InVO3 (R3c) by revPBE => net magnetic moment μ 0.40 Bohr magnetons per atom
CuCdGe2O6 (R3) by PBE => net magnetic moment μ 0.10 Bohr magnetons per atom